Computed values

With PW91, we obtain for a neutral vacant titanium site in Mo3TiN4 (P-6m2) (32 atoms per supercell, pure elements as reference) (remark: doubtful: it includes the strain energy of another functional's geometry) a formation energy E_f of 2.99 eV.
Calculations on a neutral vacant carbon site (next to 4 Ta and 2 Zr) in Ta4ZrC5 (I4/m) (30 atoms per supercell, pure elements as reference) with DFT (PBE) (remark: doubtful: it includes the strain energy of another functional's geometry) yield a formation energy E_f of 0.64 eV.
With r²SCAN+D3(BJ), we obtain for a neutral S vacancy in orthorhombic SiS2 (Ibam) (36-atom cell, S-rich) a formation energy E_f of 2.76 eV.
Calculations on a neutral Mo interstitial in MoWS4 (P-6m2) (under -1% of biaxial strain in the (0001) plane, 24-atom cell, from the pure elements) with r2SCAN meta-GGA (remark: doubtful: it includes the strain energy of another functional's geometry) yield a formation energy E_f of 2.84 eV.
Calculations on a neutral Se-on-W antisite (site 1 of 3) in W3MoSSe7 (P3m1) (36-atom cell, from the pure elements) with rev-vdW-DF2 yield a formation energy E_f of 4.86 eV.
Calculations on neutral bismuth on the tellurium site (site 2 of 6) in BiSb3Te6 (Cm) (30 atoms per supercell, pure elements as reference) with MACE-MPA-0 (machine-learned potential) (remark: doubtful: it includes the strain energy of another functional's geometry) yield a formation energy E_f of 0.57 eV.
With PBE+D3, we obtain for a neutral Ga vacancy (site 2 of 2) in GaSe (P-6m2) (under -0.75% of biaxial strain in the (0001) plane, 32-atom cell, Se-rich) (remark: doubtful: it includes the strain energy of another functional's geometry) a formation energy E_f of 1.30 eV.
Calculations on neutral tungsten on the aluminum site (site 6 of 7) in Al4W (P1) (30-atom supercell, W-rich conditions) with MACE-MPA-0 (machine-learned potential) yield a formation energy E_f of 0.79 eV.